Computed values

Within PBEsol, magnesium niobium carbide (MgNb2C) in R-3m, #166 is found to have a density of states within about 0.4 eV of the Fermi energy of 0.581 states/eV per atom and a frequency of the highest optical mode at Γ in the computed cell of 655.0 cm⁻¹.
Ca4AgAuO6 in C2/m (1 + 1 superlattice) was studied in r2SCAN, where its density of states within about 0.4 eV of the Fermi energy equals 0.130 states/eV per atom.
zirconium titanium silicide (ZrTiSi4) in Amm2, #38 (1 + 1 superlattice) was studied in HSE06, where its density of states within about 0.4 eV of the Fermi energy equals 0.198 states/eV per atom.
Within r2SCAN, gold indium bismuth antimonide (Au3InBiSb) in Cmmm, #65 (1 + 1 superlattice) is found to have a density of states within about 0.4 eV of the Fermi energy of 0.448 states/eV per atom.